| compound | system | method | remark | result |
|---|---|---|---|---|
| the gas-phase reaction HfCpMe3 → HfCpMe2 + Me | - | CCSD(T)//PBE0-D3(BJ) | not checked against measurements | ΔH_diss(298 K) of the bond 326.2 kJ/mol |
| the gas-phase reaction MnBr2 → MnBr + Br | - | PBE0-D3(BJ) | - | ΔH_diss(298 K) of the bond 377.7 kJ/mol; reaction entropy ΔS_r (298 K, 1 bar) 128 J/(mol K) |
| gas-phase reaction InF3 → InF2 + F | - | PBE0-D3(BJ) | not checked against measurements | ΔH_diss(298 K) of the bond 409.1 kJ/mol; reaction entropy ΔS_r (298 K, 1 bar) 141 J/(mol K) |
| the gas-phase reaction Pt(CO)3(py) → Pt(CO)2(py) + CO | py: pyridine | CCSD(T)//PBE0-D3(BJ) | not checked against measurements | ΔH_diss(298 K) of the bond 48.8 kJ/mol |
| gas-phase reaction ZnMeF → ZnF + Me | - | r2SCAN-D4//PBE0-D3(BJ) | the same calculation in ωB97M-V missed its lab check | ΔH_diss(298 K) of the bond 301.4 kJ/mol |
| the gas-phase reaction SiF3(NMe2) → SiF2(NMe2) + F | - | CCSD(T)//PBE0-D3(BJ) | - | ΔH_diss(298 K) of the bond 682.5 kJ/mol |
| the gas-phase reaction AuMe3(thf) → AuMe3 + THF | thf: tetrahydrofuran | ωB97M(2)//PBE0-D3(BJ) | this method missed its lab check | ΔH_diss(298 K) of the bond 87.5 kJ/mol |
| gas-phase reaction MoO2H2 → MoO2H + H | - | PBE0-D3(BJ) | not checked against measurements | ΔH_diss(298 K) of the bond 286.8 kJ/mol; reaction entropy ΔS_r (298 K, 1 bar) 123 J/(mol K) |
| the gas-phase reaction Ir(Me-amd)(cod) → Ir(cod) + Me-amd | Me-amd: N,N'-dimethylacetamidinato, cod: 1,5-cyclooctadiene | CCSD(T)//PBE0-D3(BJ) | not checked against measurements; the program warned about an electronic state | ΔH_diss(298 K) of the bond 487.7 kJ/mol |
| the gas-phase reaction Ca(allyl)2 → Ca(allyl) + allyl | - | r2SCAN-D4//PBE0-D3(BJ) | not checked against measurements | ΔH_diss(298 K) of the bond 239.4 kJ/mol |
| the gas-phase reaction Ge(SiCl3)Cl3 → GeCl3 + SiCl3 | - | ωB97M(2)//PBE0-D3(BJ) | - | ΔH_diss(298 K) of the bond 292.5 kJ/mol |
| the gas-phase reaction B(SiMe3)3 → B(SiMe3)2 + SiMe3 | - | ωB97M-V//PBE0-D3(BJ) | not checked against measurements | ΔH_diss(298 K) of the bond 355.7 kJ/mol; reaction Gibbs energy, Δ_rG, at T = 298 K and p = 1 bar 292 kJ/mol; reaction Gibbs energy, Δ_rG, at T = 500 K and p = 1 bar 247 kJ/mol; reaction Gibbs energy, Δ_rG, at T = 700 K and p = 1 bar 203 kJ/mol |
| the gas-phase reaction Ir(MeCp)(cod) → Ir(cod) + MeCp | cod: 1,5-cyclooctadiene | PBE0-D3(BJ) | not checked against measurements | ΔH_diss(298 K) of the bond 461.8 kJ/mol; reaction entropy ΔS_r (298 K, 1 bar) 218 J/(mol K) |
| gas-phase reaction SiF3(Me-amd) → SiF2(Me-amd) + F | Me-amd: N,N'-dimethylacetamidinato | ωB97M(2)//PBE0-D3(BJ) | - | ΔH_diss(298 K) of the bond 670.4 kJ/mol |
| gas-phase reaction ZnH(NEt2) → Zn(NEt2) + H | - | PBE0-D3(BJ) | - | ΔH_diss(298 K) of the bond 330.2 kJ/mol; reaction entropy ΔS_r (298 K, 1 bar) 121 J/(mol K) |
| the gas-phase reaction GeCp2 → GeCp + Cp | - | ωB97M-V//PBE0-D3(BJ) | not checked against measurements | ΔH_diss(298 K) of the bond 271.7 kJ/mol; reaction Gibbs energy, Δ_rG, at T = 298 K and p = 1 bar 216 kJ/mol; reaction Gibbs energy, Δ_rG, at T = 500 K and p = 1 bar 177 kJ/mol; reaction Gibbs energy, Δ_rG, at T = 700 K and p = 1 bar 138 kJ/mol |
| gas-phase reaction GaH2Cl → GaH2 + Cl | - | ωB97M-V//PBE0-D3(BJ) | not checked against measurements | ΔH_diss(298 K) of the bond 444.9 kJ/mol; reaction Gibbs energy, Δ_rG, at T = 298 K and p = 1 bar 408 kJ/mol; reaction Gibbs energy, Δ_rG, at T = 500 K and p = 1 bar 382 kJ/mol; reaction Gibbs energy, Δ_rG, at T = 700 K and p = 1 bar 356 kJ/mol |
| gas-phase reaction Zr(hmds)(OMe)3 → Zr(OMe)3 + hmds | hmds: bis(trimethylsilyl)amido | CCSD(T)//PBE0-D3(BJ) | not checked against measurements | ΔH_diss(298 K) of the bond 456.9 kJ/mol |
| gas-phase reaction Hf(NMe2) → Hf + NMe2 | - | PBE0-D3(BJ) | not checked against measurements; spin-orbit coupling is treated only roughly | ΔH_diss(298 K) of the bond 337.4 kJ/mol; reaction entropy ΔS_r (298 K, 1 bar) 132 J/(mol K) |
| the gas-phase reaction Pd(acnac)2 → Pd(acnac) + acnac | acnac: 4-methylamino-3-penten-2-onato | ωB97M-V//PBE0-D3(BJ) | not checked against measurements; unsure, as CCSD(T) disagrees | ΔH_diss(298 K) of the bond 346.6 kJ/mol; reaction Gibbs energy, Δ_rG, at T = 298 K and p = 1 bar 275 kJ/mol; reaction Gibbs energy, Δ_rG, at T = 500 K and p = 1 bar 225 kJ/mol; reaction Gibbs energy, Δ_rG, at T = 700 K and p = 1 bar 176 kJ/mol |
| gas-phase reaction Zr(SiMe3)(NMe2)3 → Zr(NMe2)3 + SiMe3 | - | CCSD(T)//PBE0-D3(BJ) | not checked against measurements | ΔH_diss(298 K) of the bond 269.1 kJ/mol |
| gas-phase reaction MoH4 → MoH3 + H | - | PBE0-D3(BJ) | not checked against measurements | ΔH_diss(298 K) of the bond 233.8 kJ/mol; reaction entropy ΔS_r (298 K, 1 bar) 123 J/(mol K) |
| gas-phase reaction SiMe3(dmae) → SiMe3 + dmae | dmae: 2-dimethylaminoethoxo | PBE0-D3(BJ) | not checked against measurements | ΔH_diss(298 K) of the bond 450.1 kJ/mol; reaction entropy ΔS_r (298 K, 1 bar) 195 J/(mol K) |
| gas-phase reaction InF2Cl → InFCl + F | - | PBE0-D3(BJ) | not checked against measurements | ΔH_diss(298 K) of the bond 416.0 kJ/mol; reaction entropy ΔS_r (298 K, 1 bar) 139 J/(mol K) |